DFT results

Q: What does DFT (LDA) give for triclinic Mg4Hg2Te3S3 [P1] (remark: doubtful: it includes the strain energy of another functional's geometry)?
A: The ΔH_mix relative to Mg2HgTe3 (Cc) and Mg2HgS3 (Cc) is 44.71 meV atom⁻¹.